According to r2SCAN+rVV10, an F atom (in F5Mo; bonded to Mo; 4.0 Å above the adsorbate-free surface's top heavy atom) of reacted MoF6 (split into F5H2MoN (with NH2 from the slab, with no bond to the surface) and F (on Si)) on NH2- and NH-covered beta-phase Si3N4(0001) (6.0 and 6.0 per nm², respectively) (surface coverage 0.67 nm⁻²) (remark: other products may be lower) has a F–Mo bond length of 1.87 Å.

According to r2SCAN+rVV10, an F atom (in F5Mo; bonded to Mo; accepting an H bond from O; one of 4 alike) of the adsorbed product of the step O-H* + MoF6 → O-MoF5* + HF on surface-hydroxylated (0001) α-Al2O3 (areal density of bridging OH = 15.3 nm⁻²) (surface coverage 0.73 nm⁻²) (remark: the product may have lower forms) has a F–Mo bond length of 1.88 Å, a d(H···A) of the H-bond accepted from O of 1.93 Å and a vertical position with respect to the top non-H surface atom prior to adsorption of 2.5 Å.

According to r2SCAN+rVV10, an F atom (in F5Mo; bonded to Mo) of the adsorbed product of the step MoF6 → MoF5* + F* on clean W(110) surface (surface coverage 0.88 nm⁻²) (remark: the product may have lower forms) has a F–Mo bond length of 1.89 Å and a vertical position with respect to the top non-H surface atom prior to adsorption of 4.0 Å.

At the r2SCAN+rVV10 level, an F atom (in F5Mo; bonded to Mo, and to Co of the surface; one of 2 alike) of the adsorbed product of the step MoF6 → MoF5* + F* on clean Co(0001) surface (surface coverage 1.19 nm⁻²) (remark: the product may have lower forms) shows a F–Mo bond length of 1.97 Å, a F(adsorbate)-Co(surface) bond distance of 2.06 Å and a vertical position with respect to the top non-H surface atom prior to adsorption of 2.2 Å.

At the r2SCAN+rVV10 level, an F atom (in F6Mo; bonded to Mo, and to Ta of the surface; one of 4 alike) of reacted MoF6 (split into F5Mo (on N and Ta) and F (on Ta)) on clean c-TaN(100) with a distorted structure (surface coverage 0.65 nm⁻²) (remark: the thin slab distorts; the surface is metastable, as it has a lower form; other products may be lower) shows a F–Mo bond length of 2.24 Å, a F(adsorbate)-Ta(surface) bond distance of 1.97 Å and a vertical position with respect to the top non-H surface atom prior to adsorption of 1.3 Å.